crystal & case & method & remark & result \\
\hline
surface reaction CCHCHCO_ads → CCHCHC_ads + O_ads on single-crystal Pt(111) & - & r2SCAN+rVV10//rev-vdW-DF2 & the same calculation in rev-vdW-DF2 missed its lab check & activation barrier from the adsorbed reactant 2.45 eV \\
decomposition of surface-bound CO to atomic C and O on the aluminum-terminated (10-11) facet of Ni$_2$Al$_3$ & - & r2SCAN+rVV10//rev-vdW-DF2 & the same calculation in rev-vdW-DF2 missed its lab check & activation barrier from the adsorbed reactant 0.62 eV; energy of the transition state relative to the gas-phase reactant -1.01 eV \\
Si$_2$H$_6$* → SiH$_3$SiH$_2$* + H* on Ir(211) with 1.6 hfac ligands per nm² preadsorbed & 1.82 nm² cell, hfac: hexafluoroacetylacetonate & optB88-vdW//rev-vdW-DF2 & the same calculation in rev-vdW-DF2 missed its lab check on clean surfaces' barriers; it may split as it lands & activation barrier from the adsorbed reactant 0.25 eV \\
reaction Hf(MeCp)2(NH)* → Hf(MeCp)2* + NH* on Hf/N-terminated HfN(100) & - & optB88-vdW//rev-vdW-DF2 & the same calculation in rev-vdW-DF2 missed its lab check; an adsorbate's ring lies on the surface, and has nearly left its metal; the barrier may be far too high, as the path may not begin at the reactant's lowest pose & activation barrier from the adsorbed reactant 2.20 eV \\
reaction Ru(C6H6)(chd)* → Ru(C6H6)* + chd* on Al-terminated RuAl(100) precovered with 4.3 C2H5 per nm² & 1.61 nm² cell, chd: 1,3-cyclohexadiene & optB88-vdW//rev-vdW-DF2 & the same calculation in rev-vdW-DF2 missed its lab check on clean surfaces' barriers; only an estimate, as no saddle converged & activation barrier from the adsorbed reactant 5.18 eV; energy of the transition state relative to the gas-phase reactant 4.44 eV \\
the reaction SiClI* → SiI* + Cl* on Si-terminated HfSi(210) (axes b < c < a) & - & optB88-vdW//rev-vdW-DF2 & the same calculation in rev-vdW-DF2 missed its lab check & activation barrier from the adsorbed reactant 0.08 eV \\
reaction SiH3CH3* → CH3* + SiH3* on Si-terminated CoSi2(111) precovered with 1.3 iPr-amd per nm² & 1.49 nm² cell, iPr-amd: N,N'-diisopropylacetamidinate & rev-vdW-DF2 & this method missed its lab check on clean surfaces' barriers & activation barrier from the adsorbed reactant 1.78 eV; reverse activation barrier from the separately adsorbed products 2.27 eV; energy of the transition state relative to the gas-phase reactant 1.51 eV \\
SiH(CH$_3$)$_3$(ads) → Si(CH$_3$)$_3$(ads) + H(ads) on Me-amd-precovered (3.1 nm⁻²) Ru(0001) & 1.59 nm² cell, Me-amd: N,N'-dimethylacetamidinate & optB88-vdW//rev-vdW-DF2 & the same calculation in rev-vdW-DF2 missed its lab check on clean surfaces' barriers; the barrier may be too high, as the path starts above the reactants' lowest state & activation barrier from the adsorbed reactant 1.22 eV; energy of the transition state relative to the gas-phase reactant 0.67 eV \\
surface reaction Al(C$_2$H$_5$)Cl* → AlCl* + C$_2$H$_5$* on η2 CuAl(001) (Al/Cu termination, b < c < a setting) & - & RPBE//rev-vdW-DF2 & - & activation barrier from the adsorbed reactant 0.66 eV \\
SiHC(CH3)(NCH3)2(a) → SiC(CH3)(NCH3)2(a) + H(a) on the Ni(111) facet & - & optB88-vdW//rev-vdW-DF2 & the same calculation in rev-vdW-DF2 missed its lab check; the saddle is mainly another motion than the bond's breaking; further bonds break past the saddle & activation barrier from the adsorbed reactant 0.09 eV \\
the reaction Rh(hfac)(CO)2* → Rh(hfac)(CO)* + CO* on Rh(211) precovered with 1.1 hfac per nm² & 1.78 nm² cell, hfac: hexafluoroacetylacetonate & optB88-vdW//rev-vdW-DF2 & the same calculation in rev-vdW-DF2 missed its lab check on clean surfaces' barriers & activation barrier from the adsorbed reactant 0.12 eV; energy of the transition state relative to the gas-phase reactant -3.24 eV \\
transfer of one nitrogen atom from HCN* to the surface, leaving CH*, on Al/Co-terminated CoAl(110) at an initial coverage of 14.3 Al* per nm² & 0.91 nm² surface supercell & RPBE//rev-vdW-DF2 & - & activation barrier from the adsorbed reactant 0.96 eV; energy of the transition state relative to the gas-phase reactant -0.03 eV; energy of the transition state less that on the clean surface, both relative to the gas -0.17 eV \\
reaction Rh(CH2CHCH2)(CO)2* → Rh(CH2CHCH)(CO)2* + H* on Si-terminated MnP-type RhSi(011) (axes b < a < c) precovered with 3.8 N(CH3)2 per nm² & 1.58 nm² surface supercell & r2SCAN+rVV10//rev-vdW-DF2 & the same calculation in rev-vdW-DF2 missed its lab check on clean surfaces' barriers & activation barrier from the adsorbed reactant 1.92 eV; energy of the transition state relative to the gas-phase reactant -0.69 eV; energy of the transition state less that on the clean surface, both relative to the gas 1.00 eV \\
reaction cyclo[C(CH$_2$CH$_3$)(SiI)CHCHCHCH]* → cyclo[C(CH$_2$CH$_3$)(Si)CHCHCHCH]* + I* on Ni/Si-terminated NiSi(010) (axes b < a < c) & - & r2SCAN+rVV10//rev-vdW-DF2 & the same calculation in rev-vdW-DF2 missed its lab check; the saddle has no imaginary mode on a rigid slab & activation barrier from the adsorbed reactant 0.00 eV \\
the reaction Co(CH2CHCH2)(CO)3* → Co(CH2CHCH2)(CO)2* + CO* on Co(0001) & - & RPBE//rev-vdW-DF2 & a ligand is bound by another atom than usual; it probably has a faster way to split; the saddle is mainly another motion than the bond's breaking & activation barrier from the adsorbed reactant 0.13 eV \\
reaction Al(MeCp)Cl2* → AlCl2* + (MeCp)* on Al-terminated D023-ZrAl3(110) & - & r2SCAN+rVV10//rev-vdW-DF2 & the same calculation in rev-vdW-DF2 missed its lab check & activation barrier from the adsorbed reactant 0.46 eV; energy of the transition state relative to the gas-phase reactant -1.90 eV \\
the reaction SiHOCH3* → SiOCH3* + H* on Si-terminated ZrSi2(021) (axes c < a < b) & - & rev-vdW-DF2 & this method missed its lab check; the barrier may be too low, as DFT didn't follow the whole path & activation barrier from the adsorbed reactant 0.27 eV \\
reaction Sc(CH3NC(CH3)NCH2)Cp2* → ScCp2* + CH3NC(CH3)NCH2* on Sc/Si-terminated ScSi(010) (axes c < a < b) & - & RPBE//rev-vdW-DF2 & an adsorbate's ring lies on the surface, and has nearly left its metal; only an estimate, as no saddle converged & activation barrier from the adsorbed reactant 0.82 eV \\
N$_2$H$_4$* dissociation to NH$_2$NH* + H* on Cl/Mo(321) with 7.2 Cl atoms/nm² & 1.11 nm² surface supercell & optB88-vdW//rev-vdW-DF2 & the same calculation in rev-vdW-DF2 missed its lab check on clean surfaces' barriers & activation barrier from the adsorbed reactant 0.77 eV; reverse activation barrier from the separately adsorbed products 1.22 eV; energy of the transition state less that on the clean surface, both relative to the gas 0.16 eV \\
the reaction cyclo[CCHCHCHCH]* → CHCHCHCHC* on Si-terminated hexagonal MoSi2(10-11) & - & rev-vdW-DF2 & this method missed its lab check & activation barrier from the adsorbed reactant 1.19 eV \\
reaction AlH3(N(CH3)3)* → AlH3* + N(CH3)3* on Al-terminated θ-CuAl2(001) precovered with 21.9 Cu per nm² & 1.46 nm² surface supercell & RPBE//rev-vdW-DF2 & the surface itself rearranges; the layer rearranges into a lower form than its reference; an adsorbed state may be short-lived; it may split as it lands; the layer has a lower arrangement that the search missed; counts from the reactant's rearranged layer; the layer is metastable & activation barrier from the adsorbed reactant 0.76 eV \\
the reaction AlCl3* → AlCl2* + Cl* on Al/Sc-terminated Al3Sc(111) precovered with 2.5 acac per nm² & 2.03 nm² cell, acac: acetylacetonate & optB88-vdW//rev-vdW-DF2 & the same calculation in rev-vdW-DF2 missed its lab check on clean surfaces' barriers; the layer rearranges into a higher form than its reference, and a lower one may exist; the barrier may be too high, as the path starts above the reactants' lowest state & activation barrier from the adsorbed reactant 0.63 eV \\
reaction Ta(cyclo[CCHCHCHCH])(CO)4* → Ta(CO)4* + cyclo[CCHCHCHCH]* on N-terminated ε-TaN(10-11) & - & optB88-vdW//rev-vdW-DF2 & the same calculation in rev-vdW-DF2 missed its lab check; an adsorbate's ring lies on the surface, and has nearly left its metal & activation barrier from the adsorbed reactant 0.52 eV \\
dissociation of adsorbed TaCl into adsorbed Ta and Cl on the Al-terminated Al$_3$Ta(110) surface precovered with 2.9 I per nm² & 1.4 nm² surface supercell & RPBE//rev-vdW-DF2 & an adsorbed state may be short-lived & activation barrier from the adsorbed reactant 0.41 eV; reverse activation barrier from the separately adsorbed products 0.35 eV \\